Calculated properties

crystal	case	method	remark	result
F_O in amorphous In-Ga-Zn-O (In:Ga:Zn = 1:1:4)	first shell of the O site before the defect is introduced: Ga at 1.82 Å, Zn at 1.89 and 1.92 Å	HSE06 hybrid DFT	a learned potential made the glass; not checked against measurements; one site in one model	(−/+) defect level below the bottom of the conduction band -1.15 eV
N_O in amorphous In-Ga oxide (In:Ga = 3:1)	3-fold O site, pre-defect distances 1.81/1.99 Å to Ga and 2.10 Å to In	HISS	a learned potential made the glass; not checked against measurements, and a related check on crystals missed; a single hole may be bound too weakly; one site in one model	(0/+) defect level below the bottom of the conduction band 0.43 eV; (0/+) defect level above the top of the valence band 2.79 eV